Simulation summary

FeB-type MnB (001), 8.1 Å thick
functional: DFT-PBE
magnetic moment: 0.78 μB/atom

MnCoPtNi, (110)-cut slab, slab thickness of about 8 Å, surface indexed in the ordered cell
functional: DFT-r2SCAN
magnetic moment: 1.73 μB/atom